HISS predicts that interstitial hydrogen near the interface between GeO2 and Ge(110) (on the a-GeO2 side, 5.6 Å from interface 2, bonds to O: 1 at charge +1, 1 at charge -1) (remark: one site in one model; shallow levels aren't counted; its rebonding leaves an atom further out short of a bond; the H stays a proton, with its electrons on the stack's own atoms) has a stable charge state at the Ge VBM of 1 e and a q at E_F = E_CBM of Ge of -1 e.